Simulation summary

formula, space group, system, functional, A({015})/A_total from the Wulff construction [%]
Cd4Ti8N7, P-3m1, face: (0 1 5), r2SCAN, 41